DFT results

formula  space group  case  method  result  measured
open-framework Si (Si24)  -  -  r2SCAN  modulus of rigidity (G) 52 GPa; Young's modulus of elasticity 130 GPa  Si (Fd-3m): shear modulus 68.1 GPa (Voigt average of single-crystal constants), Young's modulus 169 GPa (single crystal, bulk crystal)
tetragonal lead palladium sulfide (Pb₁₅PdS₃₂)  No. 79  (103) face  r2SCAN  E_surf 0.35 J m-2  -
orthorhombic indium chromium niobium oxide (InCrNbO₇)  No. 29  -  r²SCAN+rVV10  formation energy per atom -2.11 eV per atom  -
cubic strontium hafnium fluoride (SrHfF₆)  No. 225  -  r2SCAN  theoretical density 3.66 g/cm3; E_compound − E_competing phases 51 meV per atom; cohesive energy (E_coh) 5.81 eV per atom  -
(110)-oriented orthorhombic Ca₂YMoO₅N surface  No. 36  -  r2SCAN  E_surf 0.57 J m-2  -
monoclinic hafnium tin oxide (Hf₃SnO₈)  No. 15  -  r2SCAN  net magnetic moment μ 0.00 μ_B/atom  -
trigonal CsAl₃Si₂F₁₈  No. 156  -  r2SCAN  modulus of rigidity (G) 23 GPa; Young's modulus of elasticity 52 GPa  -
triclinic vanadium telluride (V₉Te₈)  No. 1  -  r²SCAN+rVV10  max. atomic moment 2.15 Bohr magnetons; saturation magnetisation μ_0M_s 0.00 T  -
orthorhombic lanthanum osmium iridium boride (LaOsIrB₂)  No. 43  -  r2SCAN  atomic volume 15.4 Å³/atom  -
rhombohedral Mn₄Si₃P  No. 146  -  r2SCAN  max. atomic moment 2.04 Bohr magnetons; saturation magnetisation μ_0M_s 0.90 T; spin polarization ratio at the Fermi energy (absolute value) 55 %; ferromagnetic stabilization energy relative to the lowest competing magnetic order 41 meV per magnetic atom  -
monoclinic MgTi₃V₂Si₂O₁₆  No. 12  -  r2SCAN  net magnetic moment μ 0.00 μ_B/atom  -
trigonal Ca₂AcPBr₄  No. 156  -  r2SCAN  net magnetic moment μ 0.00 μ_B/atom  -
monoclinic lanthanum uranium oxide (La₂UO₆)  No. 12  -  r2SCAN  formation energy per atom -3.68 eV per atom  -
orthorhombic Ti₃O₃N₂  No. 63  -  r2SCAN  theoretical density 3.99 g/cm3; E_compound − E_competing phases 14 meV per atom; cohesive energy (E_coh) 6.62 eV per atom  -
cubic Mg-Pt-Sn compound MgPt₂Sn₃  No. 224  -  r2SCAN  net magnetic moment μ 0.00 μ_B/atom  -
orthorhombic rhenium technetium carbide (Re₃TcC₂)  No. 31  -  r2SCAN  net magnetic moment μ 0.00 μ_B/atom  -
monoclinic TlBaCaY(C₂O₄)₄·8H₂O  No. 5  -  r²SCAN+rVV10  ε_STH − ε_VBM 2.77 eV; energy gain upon hole self-trapping 1.22 eV  -
BaSiTeO6  P312  -  r²SCAN+rVV10  theoretical density 5.20 g/cm3; E_compound − E_competing phases 4 meV per atom; cohesive energy (E_coh) 5.31 eV per atom  -
scheelite-type SrMoO₄  No. 88  -  r²SCAN+rVV10  net magnetic moment μ 0.00 μ_B/atom  -
Cd2ZnBeTe4  I-4  -  PBEsol  bulk modulus B 48 GPa  -
(001)-oriented monoclinic Tl₂Ge₂O₇ surface  No. 12  -  r2SCAN  E_surf 0.71 J m-2  -
tetragonal bismuth tin oxide (Bi₂Sn₂O₇)  No. 92  -  r²SCAN+rVV10  calculated band gap 3.02 eV  Bi2Sn2O7 (phase not stated): optical gap 2.75 eV (Tauc plot, hydrothermal powder, UV-vis diffuse reflectance)
Lu2Ti3O7S2  P21/m  wavelength: 420  HSE06 with independent particles, at long wavelengths  n(0) (HSE06, IPA) 2.17; long-wavelength birefringence in the independent-particle approximation with HSE06 bands 0.034  -
triclinic lead bismuth titanium oxide (Pb₁₇BiTi₆O₃₆)  No. 1  -  HSE06  calculated band gap 1.68 eV  -
δ-MoN  No. 186  -  PBEsol  formation energy per atom -0.60 eV per atom  MoN (phase not stated): formation enthalpy -17 kcal/mol, or -0.369 eV/atom
Mg3Pt  Pm-3m  (111) surface  r2SCAN  WF 4.10 eV  -
orthorhombic Zr-Pt-In compound Zr₅Pt₂In₄  No. 65  -  r2SCAN  net magnetic moment μ 0.00 μ_B/atom  -
orthorhombic potassium copper hafnium sulfide (KCuHfS₃)  No. 63  (010) face  r²SCAN+rVV10  E_surf 0.46 J m-2  -
orthorhombic tungsten molybdenum telluride (WMo₂Te₆)  No. 63  -  DD-RSH-CAM with spin-orbit coupling  calculated DD-RSH-CAM direct–fundamental gap difference E_g,dir − E_g 0.11 eV  -
Ni4Al7Se2  R-3m  -  r2SCAN  modulus of rigidity (G) 54 GPa; Young's modulus of elasticity 137 GPa  -
rhombohedral Ru-Ir compound Ru₃Ir  No. 166  -  r2SCAN  formation energy per atom -0.01 eV per atom  -
Ga2Al4O9  C2/m  -  DD-RSH-CAM with spin-orbit coupling  calculated band gap 7.36 eV  -